Simulation summary

rhombohedral GeSi7 [R-3m] by GFN1-xTB (tight binding) => density of states within about 0.2 eV of the Fermi energy 0.704 states/eV per atom
Ti4CuNi [P4/mmm] by GGA-PBEsol => formation energy -0.22 eV atom⁻¹